Calculated properties

compound, system, method, remark, initial-state gallium 1s core-electron binding energy minus its mean value in the film without defects [eV], initial-state Ga 1s core-level binding energy shift relative to the same atom in the defect-free structure [eV]
low-density non-crystalline InGaZnO4 (mass density 5.24 g/cm³), "Ga atom (bonded to 4 O; 3.20 Å from the defect) at an O vacancy holding one H (charge +1; as H on metal; the missing O was bonded to 2 Ga and 1 Zn; nearest metals Ga at 1.9 Å, Zn at 2.7 Å, Ga at 3.1 Å, Zn at 3.2 Å and Ga at 3.3 Å)", r2SCAN meta-GGA, "not checked against measurements; a learned potential made the glass; without the cell's charged background, about 0.2 eV higher per unit of positive charge; with the core hole its sign may differ", 0.24, 0.16